DFT results

Calculations on Ga2Ti2O7 in P21/c with r²SCAN yield a density of 4.18 g/cm³, an energy above competing phases of 97 meV/atom and a cohesive energy of 5.84 eV/atom.

With r²SCAN, we obtain for orthorhombic Sr₂ThO₄(111) in #55 a surface energy of 0.96 J/m².

Calculations on MgTiN2 in R-3m with r2SCAN with the gap of HSE06, with independent particles yield a highest principal refractive index at 1310 nm of 3.16.

With r²SCAN, we obtain for rhombohedral Er₂Rh₃Si in #166 a volume of 16.8 Å³ per atom.

Calculations on trigonal Sr₅Ta₄O₁₅ in #164 with r2SCANh, of the electrons alone, at long wavelengths yield a birefringence of 0.093 and a refractive index of 2.010.

Calculations on tetragonal Hf₂Ta₂Rh in #139 with r²SCAN yield a computed band gap of 0.00 eV.

Calculations on monoclinic GaAl₂N₃ in #8 with r²SCAN yield a lattice thermal conductivity in its best direction at 300 K by the Boltzmann equation in r2SCAN of 156.10 W/(m K).

With G0W0@r2SCAN, we obtain for tetragonal MgPdZn₂ in #139 a lifetime of electrons at 2 eV by G0W0 of 16.1 fs, an inelastic mean free path of electrons at 2 eV by G0W0 of 18.2 nm, an inelastic mean free path of electrons at 5 eV by G0W0 of 3.8 nm, a lifetime of holes at 2 eV by G0W0 of 12.2 fs and an inelastic mean free path of holes at 2 eV by G0W0 of 6.9 nm.

With r²SCAN, we obtain for V2SiO5 in P-1 a shear modulus of 86 GPa and a Young's modulus of 219 GPa.

With r²SCAN, we obtain for orthorhombic K₂SnSb in #57 a formation energy of -0.51 eV per atom.

With r²SCAN, we obtain for trigonal Tl₂Se(0001) in #164 an ionization energy of 3.48 eV.

With perturbation theory (r2SCAN), we obtain for tetragonal ordered In₀.₅Al₀.₅Sb in #115 an electronic permittivity, as AMSET was given it of 12.2.

With r²SCAN, we obtain for tetragonal GdRuPO in #129 a shear modulus of 54 GPa and a Young's modulus of 141 GPa.

With r2SCAN+rVV10, we obtain for LiSr3SbO6 in R-3c a magnetic moment of 0.00 μB per atom.

With r2SCAN+rVV10, we obtain for trigonal CaMg₅Sb₄ in #164 a computed band gap of 0.75 eV.

With r2SCAN+U+rVV10, we obtain for orthorhombic Cr₂WO₆ in #60 a largest atomic moment of 2.29 μB, a magnetisation of 0.00 T and a lead of parallel spins over the best other order of -8 meV per magnetic atom. Experimentally, Cr2WO6 (P42/mnm) has an ordered moment of 2.14 μB (for Cr, 4.2 K).

With r²SCAN, we obtain for the (100) surface of Sc2MgSi2 in P4/mbm a work function of 4.05 eV.

Calculations on KAgZnTe2 in I-4m2 with HSE yield a magnetic moment of 0.00 μB per atom.

With r²SCAN, we obtain for Pd4InGe in Pmc21 a formation energy of -0.53 eV per atom.

Calculations on tetragonal Pd₃Ge in #140 with r²SCAN yield a shear modulus of 48 GPa and a Young's modulus of 131 GPa.

With r2SCAN+rVV10, we obtain for rhombohedral Zr₂Se₂S in #166 a shear modulus of 28 GPa and a Young's modulus of 71 GPa.

Calculations on orthorhombic ordered Ta₀.₅Nb₀.₅CuAl(001) in #38 with r²SCAN yield a surface energy of 2.32 J/m².

Calculations on ZrCu5 in F-43m with r²SCAN yield a shear modulus of 66 GPa and a Young's modulus of 173 GPa.

Calculations on triclinic Ta₂As₄O₁₁ in #2 with Meep, on r2SCAN with the gap of HSE06 yield an efficiency of a flat lens's zone at 532 nm of 31.5 %.

With Meep, on r2SCAN with the gap of HSE06, we obtain for orthorhombic K₂MnTe₂ in #72 a wire-grid extinction ratio at 248 nm of 21.9 dB and a wire-grid transmittance at 248 nm of 51 %.

Calculations on monoclinic Cd₃Se₂S in #9 with PBEsol, with HSE06's band energies yield an acoustic phonons' share of the electrons' resistance, to the nearest 5% of 0.00 %, a momentum relaxation time of electrons of 58 fs, an electron mobility from full matrix elements, along the best axis of 750 cm²/(V s), a size of the Seebeck coefficient with 10¹⁸ electrons per cm³, by that model of 210 μV/K, an electrons' density-of-states mass on HSE06's bands of 0.13 mₑ and an acoustic phonons' share of the holes' resistance, to the nearest 5% of 5 %.

Calculations on monoclinic Hg₃HfS₂Cl₆ in #14 with HSE06, with r2SCAN's spin-orbit correction yield a computed band gap in the photodiode of 4.03 eV.

Calculations on KYGe2O6 in C2/c with r2SCAN with independent particles and HSE06's gap, where absorption reaches 1 per μm (remark: 0.32 eV above the gap) yield a photon energy at which absorption reaches 1 per μm of 5.81 eV.

With r²SCAN, we obtain for tetragonal Ag₂GaBS₄ in #82 a density of 4.69 g/cm³, an energy above competing phases of 22 meV/atom and a cohesive energy of 3.79 eV/atom.

Calculations on trigonal K₃DyNb₂O₈ in #164 with HSE (remark: 4f levels left out) yield a computed band gap of 5.94 eV.

Calculations on the (113) surface of Ni12Pt3Al in P4/mmm with r²SCAN yield a surface energy of 2.05 J/m².

With r2SCAN+D4, we obtain for monoclinic Ti₃Se₂S₄ in #12 a volume of 20.6 Å³ per atom.